First-principles data

unsupported (0001) film of hexagonal (P-3m1) La$_2$O$_3$, 8 cation layers thick, 3.9 x 3.9 x 6.1 Å reference cell for hkl, uncovered surfaces
functional: LDA on r2SCAN+rVV10 geometries
remark: not checked against measurements
E$_{surf}$ (mean of both faces): 0.97 J/m^2
ΔE with bulk hexagonal (P-3m1) as reference: 201.7 meV per cation
absolute value of the vacuum-level discontinuity across the film: 0.00 eV

bare In$_{0.5}$Ga$_{0.5}$As(110) surface, Cl atom (in Cl3Si; bonded to Si; one of 3 alike) of reacted SiCl4 (split into Cl3Si (on As) and Cl (on Ga)), coverage 0.69 × 10¹⁴ cm⁻²
functional: r2SCAN ΔSCF on r2SCAN+rVV10 geometries
remark: its lab check passed, but had no case like this; the alloy is an ordered stand-in; other products may be lower
Cl 2p3/2 binding energy (referenced to the vacuum level of the adsorbate-free surface, calibrated to one measured line): 204.91 eV

substitutional scandium impurity on a host site 4.0 Å below the stepped (321) face of molybdenum
functional: RPBE on rescaled rev-vdW-DF2 geometries
remark: the same calculation in rev-vdW-DF2 missed its lab check on pure metals
substitutional energy of Sc at the Mo site (μ_Sc and μ_Mo from the pure solids): -0.02 eV

slab of Si(111) whose top-layer atoms are each capped with one H, etch step (*Si)GeH(OH)2 + H(g) → *Si• + GeH2(OH)2(g) (H• breaking the last Ge-Si back bond, from the Ge side), 1.15 nm² supercell
functional: HSE06-D3(BJ)//r2SCAN+rVV10
remark: its k-points omit Γ, so the gap may be too wide
calculated electronic gap of the starting thin slab model, counting surface states: 1.85 eV
highest occupied level of the slab relative to the vacuum level before reaction: -5.38 eV
slab LUMO energy vs. vacuum before the reaction step: -3.52 eV
calculated thin-slab E$_{gap}$ incl. surface states after reaction and desorption of any volatile product: 1.50 eV
top of the slab's occupied states relative to vacuum at the end of the step, with any evolved gas removed: -5.30 eV
vacuum-aligned lowest unoccupied level of the product slab, free of gaseous products: -3.80 eV

wurtzite ZnO alloyed with Co at 25% of the cation sites, zero stress, one Zn$_{36}$Co$_{12}$O$_{48}$ special quasirandom structure (SQS)
functional: r2SCAN+rVV10
remark: an electronic state is unsure
average effective coordination number of Zn: 4.0
d$_{mean}$(Zn), bond length: 1.965 Å
average effective coordination number of Co: 4.0
d$_{mean}$(Co), bond length: 1.969 Å
average effective coordination number of O: 4.0
d$_{mean}$(O), bond length: 1.966 Å

fluorinated α-Al$_2$O$_3$ (0001) surface with an F coverage of 10.2 nm⁻², top Al atom (originally bonded to 3 F and 3 O) carrying 3 Cl (the surface has 3 F fewer), rebuilt surface, 1.37 nm² simulation cell
functional: r2SCAN+rVV10
remark: a state may be metastable; the surface has many rebuilt forms, and lower ones may exist
outward shift of the Al atom: 0.09 Å

initially adsorbate-free monoclinic WO$_3$(001) after uptake of 0.9 HCl per nm², reaction HCl(g) → HCl(surface, split or whole), surface unit cell of 1.08 nm²
functional: RPBE//r2SCAN+rVV10
remark: not checked against measurements
average ΔE of reaction over the coverage range from zero to the present coverage: 0.26 eV

AlN in the flat-layer P6_3/mmc-type hexagonal structure (planarity imposed), with Mg on 16.7% and Si on 16.7% of cation sites, Al$_{32}$Mg$_8$Si$_8$N$_{48}$ SQS supercell, one configuration, coherent with wurtzite (0001) at -2% biaxial strain
functional: HSE06 on r2SCAN+rVV10 geometries
remark: not checked against measurements
valence-band edge referenced to that of the wurtzite film, with anion-site alignment: 0.51 eV
lowest unoccupied eigenvalue with the wurtzite film's set to zero (anion alignment): 0.40 eV

low-cristobalite SiO$_2$(101) (single-silanol coverage: 4.9 nm⁻²), band of the skeletal bend at CH bonded to two C and O (mixed with the skeletal bend at Hf bonded to five O; rock of CH3 bonded to C; the higher in wavenumber of 2 such; 4 modes per cell) at the reacting site after the step O-H* + Hf(OiPr)4 → O-Hf(OiPr)3* + iPrOH, 1.6 nm² supercell
functional: GGA-PBEsol
remark: not checked against measurements; another conformer than in r2SCAN+rVV10; the product may have lower forms
infrared intensity I$_⊥$ (per cell, field perpendicular to the surface plane): 16 km/mol

amorphous In-Ga-Zn oxide (In:Ga:Zn = 1:1:2), O atom (bonded to 1 Ga and 2 Zn; to 1 In, 1 Ga and 2 Zn without the defect; 2.88 Å from the defect) at an O vacancy with one H 4.3 Å away (charge -1; as H on metal; the missing O was bonded to 2 In and 2 Zn; the metals nearest to the vacant site are In at 1.7 Å, Zn at 1.9 Å, Zn at 2.0 Å, Zn at 2.6 Å and Zn at 3.3 Å)
functional: r²SCAN
remark: not checked against measurements; a learned potential made the glass; it may ionize in a larger cell; metals trap two of the electrons, and in HSE06 such forms are almost never as stable as charge +1; includes a lasting rearrangement of the glass; without the cell's charged background, about 0.2 eV higher per unit of positive charge; with the core hole its sign may differ
initial-state O 1s core-level shift (CLS) from the mean O binding energy in the defect-free film: -0.12 eV
change in the atom's initial-state O 1s binding energy on introducing the defect: -0.35 eV

outward hopping of O atoms at the CoSi(100) surface with Co/Si termination, 8 O* per cell, areal density 10.3 nm⁻², weakest-binding O emerging from its minimum-energy site ≤ 2.15 Å deep to its minimum-energy surface site, other O* staying adsorbed
functional: RPBE on rescaled rev-vdW-DF2 geometries
remark: not checked against measurements; the highest saddle may be that of a move along the surface; the saddle leads to a state with another adatom moved
zero-point-exclusive overall barrier height: 0.27 eV

a single Pt adatom on Al(111) under 1.5% of biaxial tension
functional: GGA-PBEsol
remark: not checked against measurements; the adatom is metastable, as it's lower once it enters or rearranges the surface
hopping diffusion barrier E$_{hop}$ along the lowest-barrier direction: 0.044 eV
activation barrier for atomic exchange between the adatom and the surface layer: 0.053 eV

amorphous HfO$_2$ on an amorphous InGaZn$_4$O$_7$ substrate, added In atom (bonded to 5 O at 2.02 to 2.22 Å; 0.6 Å into the amorphous HfO2 from the interface) at In on Hf's site (charge +1; 0.6 Å into the amorphous HfO2 from the interface) in a stack
functional: PBEsol ΔSCF on HSE06 geometries
remark: atoms' shifts narrowly missed their lab check; one small model of the interface; includes a wider rearrangement of the stack; includes this model's interface dipole
In 3d chemical shift from the average binding energy in the bulk-like region of the amorphous InGaZn$_4$O$_7$ in the absence of the defect: -0.13 eV
In 3d core-level shift in the initial-state approximation, relative to the average for atoms inside the amorphous InGaZn$_4$O$_7$ in the absence of the defect: -0.18 eV
screening contribution to the In 3d binding-energy shift with respect to the average inside the a-InGaZn$_4$O$_7$ without the defect: 0.05 eV

monoclinic ZrO$_2$ [No. 14], Mg-Ti pair ($\mathrm{Mg_{Zr}}$–$\mathrm{Ti_{Zr}}$), charge -1, spin 1/2, about C1 symmetry, nucleus: Zr with 7 O at 2.06 to 2.26 Å, 2.26 Å from the atom with the most spin
functional: DD-PBE0 on HSE06 geometries
remark: this charge is never the stable one
quadrupolar coupling constant of ⁹¹Zr: -31.6 MHz
Voronoi spin population of the atom: -0.013 electrons

aqueous HF scission of the Si-O bond of Si(OH)$_2$-O within the cyclic cluster Si(OH)$_2$O(SiH$_2$O)$_3$, a SiO$_2$ model, associative pathway, 3 additional explicit waters, etchant concentration 1 mol/L
functional: LC-ωPBE-D3(BJ)/SMD//B3LYP-D4
remark: this method missed its lab check; the change with temperature is unreliable
lg(k/s⁻¹) per bond from Eyring theory at 80 °C and c(etchant) = 1 mol/L: 2.4

C [Fd-3m], S on C's site next to interstitial C, charge +1, spin 1/2, about C1 symmetry, nucleus: S with 5 C at 1.65 to 1.78 Å, part of the defect, 2.79 Å from the atom with the most spin
functional: HSE
remark: the isotropic part lacks core polarization
³³S principal hyperfine coupling constant of smallest magnitude: 0.00 MHz
intermediate-magnitude principal value of the ³³S hyperfine tensor: -1.95 MHz
largest-magnitude principal component of A(³³S): -2.80 MHz